First-principles data

- FeNi8 (space group I4/mmm), (211) surface: r2SCAN work function Φ 4.41 eV
- Sc5 Se5 Te1 (101) (space group C2/m, no. 12): r2SCAN work function Φ 3.43 eV
- C3 Cr2 Hf2 (201) (space group C2/m, no. 12): r2SCAN work function Φ 3.98 eV
- N1 Y2 (10-17) (space group R-3m, no. 166): r2SCAN+rVV10 work function Φ 2.95 eV